{"compound": "non-crystalline Ru45W30C25", "system": "from a melt-quench simulation", "method": "PBEsol", "remark": "some light atoms bonded to each other; a learned potential made the glass", "min. C–C NN distance [angstrom]": 1.47, "d_min(C–W) [angstrom]": 2.00, "d_min(C–Ru) [angstrom]": 1.92, "min. W–W NN distance [angstrom]": 2.58, "d_min(W–Ru) [angstrom]": 2.27, "min. Ru–Ru NN distance [angstrom]": 2.42}